1. TiHfBa₃O₇ in I4mm, in the Sr₃HfTiO₇ lattice: PBE0 computed smallest valence-to-conduction band gap at the same k-point 4.208 eV
2. Ge₉Si₂C₅ in Pm, P = 12 GPa: optB88-vdW volume 14.2 A^3/atom
3. GeCuPF in P4/mmm, in the SnCuPF lattice: LDA (VWN) N(E) within ~0.2 eV of EF 0.243 states/eV per atom, average electron speed at the Fermi level 9.177 10⁵ m/s
4. Pb3Ti2SnO9 in Pm, -1% biaxial strain in the (001) plane: PBEsol volume 12.7 A^3/atom